Compound & System & Functional & Remark & Core-level F 1s binding energy (from the vacuum level of the adsorbate-free surface, calibrated to one measured line) [eV] \\
\hline
clean (101)-oriented anatase-type TiO$_2$ surface & F atom (bonded to C; one of 4 alike) of intact adsorbed hexafluorobutadiene, 0.86 nm⁻² coverage & r²SCAN ΔSCF on r²SCAN+rVV10 geometries & its lab check passed, but had no case like this; at best metastable, as a reacted form is lower & 694.48 \\